formula, case, theory, remark, result
H interstitial in 1:3:6 (In:Ga:Zn) amorphous In-Ga-Zn oxide, "sample #7, 154 atoms", DFT-r2SCAN, a learned potential made the glass; not checked against measurements, "E_mean over all O sites − E_min (lowest found), charge state +1 0.68 eV; energy standard deviation across all O sites, charge +1 0.34 eV"
oxygen vacancy in amorphous indium–gallium–zinc oxide (In:Ga:Zn atomic ratio 1:4:1), "sample #7, 174 atoms", DFT-r2SCAN, a learned potential made the glass; not checked against measurements, "⟨E⟩ over all locally relaxed O sites minus E of the most stable configuration found, charge state +2 1.73 eV; energy standard deviation over every O site, q = +2, local relaxation only 0.75 eV"
low-density a-InGaZnO4 (4.75 g/cm³) with interstitial H, "sample #7, 168 atoms", DFT-r2SCAN, a learned potential made the glass; not checked against measurements, "E_mean over all O sites − E_min (lowest found), charge state +1 1.02 eV; energy standard deviation across all O sites, charge +1 0.37 eV"
H interstitial in amorphous In-Ga-O (In:Ga = 1:1), "sample #4, 180 atoms", DFT-r2SCAN, a learned potential made the glass; not checked against measurements, "E_mean over all O sites − E_min (lowest found), charge state +1 1.08 eV; energy standard deviation across all O sites, charge +1 0.43 eV"
oxygen vacancy in amorphous In–Zn–O (In:Zn = 1:3), "sample #6, 153 atoms", DFT-r2SCAN, a learned potential made the glass; not checked against measurements, "⟨E⟩ over all locally relaxed O sites minus E of the most stable configuration found, charge state +2 1.80 eV; energy standard deviation over every O site, q = +2, local relaxation only 0.68 eV"
H interstitial in amorphous Ga-Zn-O (Ga:Zn = 1:2), "sample #6, 156 atoms", DFT-r2SCAN, a learned potential made the glass; not checked against measurements, "E_mean over all O sites − E_min (lowest found), charge state +1 0.76 eV; energy standard deviation across all O sites, charge +1 0.33 eV"
H interstitial in 5:1:6 (In:Ga:Zn) amorphous In-Ga-Zn oxide, "sample #3, 162 atoms", DFT-r2SCAN, a learned potential made the glass; not checked against measurements, "E_mean over all O sites − E_min (lowest found), charge state +1 0.93 eV; energy standard deviation across all O sites, charge +1 0.40 eV"
H interstitial in 1:2:1 (In:Ga:Zn) amorphous In-Ga-Zn oxide, "sample #3, 171 atoms", DFT-r2SCAN, a learned potential made the glass; not checked against measurements, "E_mean over all O sites − E_min (lowest found), charge state +1 0.96 eV; energy standard deviation across all O sites, charge +1 0.34 eV"
H interstitial in amorphous In-Sn-O (In:Sn = 9:1), "sample #5, 153 atoms", DFT-r2SCAN, a learned potential made the glass; not checked against measurements, "E_mean over all O sites − E_min (lowest found), charge state +1 0.75 eV; energy standard deviation across all O sites, charge +1 0.37 eV"
H interstitial in 2:1:3 (In:Ga:Zn) amorphous In-Ga-Zn oxide, "sample #1, 162 atoms", DFT-r2SCAN, a learned potential made the glass; not checked against measurements, "E_mean over all O sites − E_min (lowest found), charge state +1 1.03 eV; energy standard deviation across all O sites, charge +1 0.41 eV"
H interstitial in 4:1:1 (In:Ga:Zn) amorphous In-Ga-Zn oxide, "sample #7, 174 atoms", DFT-r2SCAN, a learned potential made the glass; not checked against measurements, "E_mean over all O sites − E_min (lowest found), charge state +1 0.68 eV; energy standard deviation across all O sites, charge +1 0.33 eV"
H interstitial in 3:1:1 (In:Ga:Zn) amorphous In-Ga-Zn oxide, "sample #1, 168 atoms", DFT-r2SCAN, a learned potential made the glass; not checked against measurements, "E_mean over all O sites − E_min (lowest found), charge state +1 0.83 eV; energy standard deviation across all O sites, charge +1 0.35 eV"